Calculated properties

crystal; symmetry; method; remark; energy of mixing from GeO2 and TiO2 in the P3221 structure [meV/atom]
monoclinic Ge2O6Ti; #5; SCAN; doubtful: it includes the strain energy of another functional's geometry; -2.197
Ti2GeO6; C2; GGA-PBEsol; -; 1.158